DFT results

The complex formed by a S-on-O substitution and interstitial Zn in wurtzite ZnO [P63mc, no. 186] (charge +2, atom: Zn with 5 O at 2.01 to 2.51 Å, 1 S at 2.40 Å and 6 Zn at 2.46 to 2.69 Å, part of the defect) was studied in r²SCAN, where its ground-state partial charge on zinc from Bader analysis equals 1.17 e and its Δq_Bader(Zn) relative to the pristine bulk equals -0.10 e.

Within r²SCAN, Zn on the In site in InGaZnO4 [P2/m, no. 10] (ordered Ga/Zn rows, defect charge -1, site: In, nearest neighbors: 6 × O at 2.15–2.21 Å) is found to have a q_Bader(Zn) for one atom 0.0 Å from the defect center of 1.36 e, an average Bader charge of 2 O atoms 2.1 Å from the defect center of -1.28 e, an average Bader charge of 4 O atoms 2.2 Å from the defect center of -1.30 e, an average Bader charge of 2 In atoms 3.2 Å from the defect center of 1.94 e, an average Bader charge of 4 In atoms 3.3 Å from the defect center of 1.93 e and an average Bader charge of 2 O atoms 3.3 Å from the defect center of -1.30 e.